Computed values

Crystal	Symmetry	Method	Calculated band gap in one spin channel [eV]
CmCuZnAs2	P3m1	DFT-HSE06	1.16
Cu12Sb4S13 tetrahedrite	-	DFT-HSE06	2.28